DFT results

| compound | space group | theory | result |
|---|---|---|---|
| NiSnSb (nickel tin antimonide) | Pmn2_1 | r2SCAN | elastic tensor component C11 99.4 GPa; elastic tensor component C12 101 GPa; elastic tensor component C13 51.3 GPa; elastic tensor component C22 118 GPa; elastic tensor component C23 60.4 GPa; elastic tensor component C33 194 GPa |
| Y2Zn2Ga | C2/m | r2SCAN | elastic tensor component C44 66.6 GPa; elastic tensor component C55 41.0 GPa; elastic tensor component C66 43.4 GPa; elastic tensor component C15 0.8 GPa; elastic tensor component C25 2.0 GPa; elastic tensor component C35 4.7 GPa |